Calculated properties

HSE06 ΔSCF on r2SCAN+rVV10 geometries gives a C atom (in C4F6; bonded to 2 C and F) of reacted hexafluorobutadiene (inserted into a surface Si-O bond) on dehydrated amorphous SiO2 surface exposing strained silicon atoms and bearing 1.4 free OH groups per square nanometer (adsorbed at an areal density of 0.69/nm²) (remark: its lab check passed, but had no case like this; one small patch, and a learned potential made the glass; the surface is metastable, as it has a lower form; other products may be lower) a C 1s core ionization energy (relative to the vacuum level of the surface with no adsorbate, calibrated using one experimental peak) of 293.51 eV.